Simulation summary

formula  system  theory  remark  stiffened longitudinal acoustic velocity along c [km/s]
Be/Si co-substituted wurtzite AlN with cation-site fractions of 4.17% Be and 4.17% Si  stress-free, one quasi-random Al44Be2Si2N48 cell  HSE06 hybrid DFT  -  11.18
Ca,O-codoped wurtzite Al₀.₆₇Sc₀.₃₃N with 4.17% of the cation sites occupied by Ca and 4.17% of the anion sites by O  stress-free, one quasi-random Al30Sc16Ca2N46O2 cell  HSE06 hybrid DFT  -  8.56
Mg/Si co-substituted wurtzite GaN with cation-site fractions of 8.33% Mg and 8.33% Si  (0001) film at -2% biaxial strain, one quasi-random Ga40Mg4Si4N48 cell  DFT (PBEsol)  not checked against measurements  8.35
wurtzite AlN with Sc on 50% of the cation sites  (0001) film at -3% biaxial strain, one quasi-random Al24Sc24N48 cell  r²SCAN+rVV10  not checked against measurements  8.26
GaN (wurtzite), In content 8.33% of cation sites  stress-free, one quasi-random Ga44In4N48 cell  r²SCAN+rVV10  not checked against measurements  7.89
Na/Y co-substituted wurtzite ZnO with cation-site fractions of 4.17% Na and 4.17% Y  stress-free, one quasi-random Zn44Na2Y2O48 cell  DFT-LDA  not checked against measurements  6.24
GaN (wurtzite), La content 16.7% of cation sites  (0001) film at -1% biaxial strain, one quasi-random Ga40La8N48 cell  DFT (PBEsol)  not checked against measurements  6.71
ZnO (wurtzite), Mg content 50% of cation sites  (0001) film at 0% biaxial strain, one quasi-random Zn24Mg24O48 cell  DFT-LDA  not checked against measurements  7.08